Simulation summary

Calculations on a free-standing (011) slab of polar orthorhombic (Pca21) HfO2 with 3 cation layers (polar axis: c, adsorbates: none, face labels: as-cut polarization) with LDA on r2SCAN+rVV10 geometries (remark: not checked against measurements; the film left that phase as it relaxed, and what it became depends on the search) yield a slab energy in excess of the bulk crystal divided by the total area of both surfaces of 1.742 J/m^2, an energy measured from that of the bulk P21/c monoclinic structure of 1394.7 meV per cation and a ΔE_vac (P+ surface minus P− surface) of -1.34 eV. Calculations on a free-standing (001) slab of tetragonal (P42/nmc) Hf0.5Zr0.5O2 with 6 cation layers (Miller indices referred to a 3.6 × 3.6 × 5.2 Å cell, alternating Hf and Zr planes, 1 HF adsorbed per 26 Å² cell on each surface) with PBEsol on r2SCAN+rVV10 geometries (remark: not checked against measurements; the film left that phase as it relaxed, and what it became depends on the search) yield a slab energy in excess of the bulk crystal and free HF at 0 K, divided by the total area of both surfaces of -0.097 J/m^2, a total energy referenced to the bulk monoclinic (P21/c) crystal and isolated HF molecules at T = 0 K of 80.8 meV per cation and a total-energy change on adsorption per HF added to the pristine slab (negative if stabilizing) of -2.387 eV. With one-shot HSE06 on r2SCAN+rVV10 orbitals and geometries, we obtain for a free-standing (100) film of 8 cation layers cut from polar orthorhombic (Pca21) ZrO2 (polar axis c, in-plane lattice relaxed, with areas as cut, bare) (remark: not checked against measurements; the film left that phase as it relaxed, and what it became depends on the search) a slab energy in excess of the bulk crystal divided by the total area of both surfaces of 1.048 J/m^2 and an energy measured from that of the bulk P21/c monoclinic structure of 272.9 meV per cation.